DFT results

Formula; Method; Remark; Energy of dissociation at 0 K [eV]
gas-phase dissociation Si(nPr)(OMe)2⁺ → Si(OMe)2 + nPr⁺ (rearranged); ωB97M-V//ωB97X-D3(BJ); not checked against measurements; 2.87
the gas-phase dissociation GeCl2(PMe3)⁺ → GeCl2⁺ + PMe3; ωB97M-V//ωB97X-D3(BJ); not checked against measurements; 3.40
reaction WCl4(OH)⁺(g) → WCl3(OH)(g) + Cl⁺(g); ωB97M-V//ωB97X-D3(BJ); not checked against measurements; 7.52
reaction CHI⁺(g) → CI⁺(g) + H(g); ωB97M-V//ωB97X-D3(BJ); not checked against measurements; 3.43